L21 TaCo2Ga, (110) face, 8.3 Å film by HSE06 (remark: doubtful) → workfunction 4.73 eV
PdCu4Zn5, (110)-oriented slab, about 8 Å thick, with Cd for the outermost Zn by PBEsol → workfunction 4.42 eV
PtPd2Al [No. 140], (101) face, 4.4 Å film by HSE06 → workfunction 5.13 eV
HfPtGe [No. 62], (001) face, 19.1 Å film by WC → workfunction 4.01 eV
RhAu8 [No. 139], (001) face, 8.1 Å film by PBEsol → workfunction 5.35 eV
Ti2WCu4Al [No. 11], (010) face, 8.4 Å film by HSE06 → workfunction 3.76 eV
Mn5Ge [No. 65], (100) face, 5.6 Å film by HSE06 (remark: doubtful) → workfunction 4.11 eV
Hf4TiN4 [No. 87], (001) face, 9.0 Å film by TM → workfunction 2.94 eV
Y2RhSi2 [No. 12], (010) face, 6.3 Å film by r2SCAN → workfunction 3.74 eV
Ta3Mo [No. 71], (010) face, 4.6 Å film by r²SCAN+SOC → workfunction 4.66 eV
Mn3Fe4Co2Ni [No. 47], (110) face, 8.0 Å film by vdW-DF2 (remark: doubtful) → workfunction 5.28 eV
Pt5Ni7 [No. 12], (001) face, 5.5 Å film by r2SCAN → workfunction 5.05 eV
K2NiF4-type Sr2RuO4, (001) face, 19.0 Å film by vdW-DF-cx → workfunction 2.21 eV
Mg4La2AuAg [No. 38], (110) face, 8.0 Å film by WC → workfunction 2.91 eV
MgYPdAu, (110)-oriented slab, about 12 Å thick by WC → workfunction 3.05 eV
Ti4TaRu5 [No. 123], (110) face, 6.5 Å film by PBEsol → workfunction 4.66 eV
ZrTi2VN4 [R-3m], (11-20) surface, 6.0 Å film by r2SCAN → workfunction 3.02 eV
YbHg [No. 221], (110) face, 15.6 Å film by MS-PBEl → workfunction 3.11 eV
TiNi2Si3 [No. 139], (101) face, 11.0 Å film by HSE06 → workfunction 4.43 eV
Sc2ZrGa2 [P4/mbm], (101) surface, 12.3 Å film by LDA → workfunction 3.62 eV
FeSn, (10-11)-oriented slab, about 8 Å thick, with Pb for the outermost Sn by LDA → workfunction 4.43 eV
WCo2Ni [I-4m2], (100) surface, 7.1 Å film by HSE06 (remark: doubtful) → workfunction 4.56 eV
SmCd2, (10-10)-oriented slab, about 9 Å thick, with In for the outermost Cd by r2SCAN → workfunction 4.32 eV
TiRhSi [No. 62], (100) face, 12.4 Å film by r²SCAN+SOC → workfunction 3.37 eV
LiP [No. 14], (010) face, 12.3 Å film by r2SCAN → workfunction 4.36 eV
ZnAl [No. 129], (100) face, 7.0 Å film by HSE06 → workfunction 3.85 eV
HfMoGe [No. 62], (001) face, 12.4 Å film by r2SCAN → workfunction 4.35 eV
NbSn3S8 [No. 12], two-dimensional (2D) nanosheet, 1 layer by HSE06+D3(BJ) (remark: doubtful) → workfunction 5.78 eV
Ti2Pt, (100)-oriented slab, about 8 Å thick, with Cu for the outermost Pt by PBEsol → workfunction 3.54 eV
BaMgAu, (101)-oriented slab, about 12 Å thick (on the ordered crystal's own axes), with Ge for the outermost Au by r2SCAN → workfunction 3.44 eV
NbMoSe4, two-dimensional (2D) nanosheet by rMS-RPBEl → workfunction 5.40 eV
Ru2IrO6, (0001)-oriented slab, about 8 Å thick ({111} on the underlying cubic axes), with S for the outermost O by HSE06 → workfunction 5.43 eV